DFT results

| compound | symmetry | functional | remark | result |
|---|---|---|---|---|
| PdCo2AsTe | P2_1/m, no. 11 | SevenNet-0 (machine-learned potential) | without LO-TO splitting | highest optical phonon frequency at Γ 277 cm-1 |
| copper gallium germanide Cu8GaGe2 | Immm, no. 71 | r²SCAN | - | Debye temperature Θ_D from the average sound velocity 314.4 K |